Computed values

With r²SCAN, we obtain for K2Ba2GaBO6 [Cm] (remark: doubtful: the cell and its end members may not have kept one structure) an energy of mixing from KBaBO3 and KBaGaO3 in the C2/m structure of 29.89 meV/atom.